Simulation summary

Q: What does PBEsol+DMFT give for cubic indium chromium nickel selenide InCr4NiSe8 (space group F-43m, #216)?
A: The maximum long-time d-shell magnetic moment in the paramagnetic phase is 3.249 μ_B and the largest unscreened (instantaneous) d-shell local moment is 3.464 μ_B.

Q: What does r2SCAN meta-GGA give for rhombohedral intermetallic Ta4Co7Ag (space group R-3m, #166) (ε_[1-100] = -3%, uniaxial)?
A: The calculated electronic band gap is 0.0 eV.

Q: What does optB86b-vdW give for monoclinic NbSn2Te3SSe2 (space group Cm, #8)?
A: The electronic density of states near the Fermi level (within about 0.2 eV) is 0.333 states/eV per atom.

Task: estimate the GGA-PBEsol result for tetragonal strontium iron tantalum oxide Sr2FeTaO6 (space group P4/mmm, #123).
Answer: electronic density of states near the Fermi level (within about 0.2 eV) 0.269 states/eV per atom, electron spin polarization in an energy window around E_F -43.52 % and largest local spin magnetic moment μ_spin 3.107 μ_B

Task: estimate the r2SCAN0 result for monoclinic Y6ScBN8 (space group P2/m, #10).
Answer: calculated electronic band gap 2.3 eV

Q: What does r2SCAN meta-GGA give for rhombohedral Ga7N3As4 (space group R3m, #160) (under 4 GPa)?
A: The volume per atom is 17 Å³ per atom.

Q: What does Hartree-Fock give for monoclinic C12H24MnN6O2S4 (space group P21/c, #14)?
A: The net spin moment is 0.1 μB per atom.

Q: What does PET-OMat-S (machine-learned potential) give for trigonal palladium telluride PdTe2 (space group P-3m1, #164) (-1.5% (10-10) biaxial strain)?
A: The elastic strain energy is 3.411 meV atom⁻¹ and the mean in-plane stress (negative in compression) is -1.473 GPa.

Task: estimate the TASK result for hexagonal intermetallic Ni7CuIn4 (space group P-6m2, #187).
Answer: electronic density of states near the Fermi level (within about 0.4 eV) 0.612 states/eV per atom

Q: What does PET-OMat-S (machine-learned potential) give for Cu2CoSnSe4 (space group I-42m)?
A: The ΔE_f is -0.2 eV/atom.

Task: estimate the WC result for monoclinic intermetallic La4Ru4AlGa (space group C2, #5).
Answer: electronic density of states near the Fermi level (within about 0.2 eV) 0.596 states/eV per atom

Task: estimate the TPSS result for rhombohedral mercury lead selenide HgPb4Se5 (space group R-3m, #166).
Answer: calculated electronic band gap 0.5 eV

Task: estimate the r2SCAN meta-GGA result for rhombohedral intermetallic La2CoAg (space group R3m, #160).
Answer: calculated electronic band gap 0.0 eV

Task: estimate the DFT-LDA result for orthorhombic C2H6IBi (space group Pbca, #61) (remark: doubtful: it includes the strain energy of another functional's geometry).
Answer: ΔE_f -0.2 eV/atom

Q: What does r2SCAN+rVV10 give for MoOF4 (space group C2/c)?
A: The shear modulus (VRH average) is 8.72 GPa, the Young's modulus (Voigt–Reuss–Hill average) is 22.27 GPa and the Poisson's ratio (Hill) is 0.278.

Q: What does rVV10 give for monoclinic C18H8N4O2 (space group P21/c, #14) (under 4 GPa) (remark: without LO-TO splitting)?
A: The ω_max(Γ) is 3176 cm-1.

Task: estimate the r2SCAN meta-GGA result for tetragonal uranium nickel silicide UNi5Si3 (space group P4/mmm, #123) (remark: doubtful).
Answer: volume per atom 13 Å³ per atom

Q: What does GGA-PBEsol give for hexagonal tantalum zinc thallium carbide Ta4ZnTlC2 (space group P-6m2, #187)?
A: The volume per atom is 15 Å³ per atom.

Q: What does HSE06+D3 give for triclinic C5H4N2O3S2 (space group P-1, #2) (under 2 GPa)?
A: The calculated minimum direct energy gap is 3.262 eV.

Q: What does r2SCAN meta-GGA give for tetragonal HfZrTi2Pd4Cu4Ga4 (space group I-42m, #121) (under 7.5 GPa)?
A: The a-axis lattice constant is 6.022 Å, the lattice parameter c is 12.58 Å, the crystal density is 9.643 g/cc, the average nearest-neighbor distance is 2.614 Å, the shortest Hf nearest-neighbour distance is 2.675 Å and the longest Hf bond length in the first coordination shell is 3.165 Å.

Task: estimate the r2SCAN meta-GGA result for orthorhombic CsPbBr3 (-0.5% (010) biaxial strain).
Answer: a-axis lattice constant 9.801 Å, b-axis length 4.630 Å, lattice parameter c 16.86 Å, crystal density 5.035 g/cc, average nearest-neighbor distance 3.115 Å and shortest Pb nearest-neighbour distance 2.864 Å
As measured, CsPbBr3 (perovskite, Pnma) has a = 5.874 Å (on the paper's own axes). As measured, unstrained CsPbBr3 (orthorhombic, Pnma) has a density of 4.86 g/cm³.

Q: What does DFT-LDA give for tetragonal calcium manganese oxide CaMnO2 (space group P4/mmm, #123) (same cell size and shape as CaFeO2)?
A: The calculated electronic band gap is 0.0 eV.

Task: estimate the GGA-PBEsol result for tetragonal magnesium mercury sulfide Mg3Hg2S5 (space group I-4m2, #119).
Answer: elastic stiffness constant C13 52.64 GPa, elastic stiffness constant C33 66.10 GPa, elastic stiffness constant C44 26.06 GPa, Poisson's ratio (Hill) 0.368, longitudinal wave velocity of the polycrystalline aggregate 4.277 km s⁻¹ and transverse acoustic velocity v_T in polycrystalline form 1.954 km s⁻¹

Task: estimate the PET-MAD-S 1.6 (machine-learned potential) result for Mo6SnPb (space group P4/mmm).
Answer: bulk modulus K 200 GPa